Computed values

crystal & functional & result \\
\hline
Cmcm MgTi2O5 (001) covered by Fm-3m KF (100) & r2SCAN+rVV10 with HSE06 band edges & valence-band edge of the film above that of the substrate -2.31 eV; conduction-band edge of the film above that of the substrate 1.64 eV \\
Fm-3m LiBr (100) with a Pm-3m Mg3NF3 (100) overlayer & r2SCAN+rVV10 & separation work 0.544 J/m²; shortest film–substrate distance 2.04 Å; interface dipole potential step ΔV -1.03 eV \\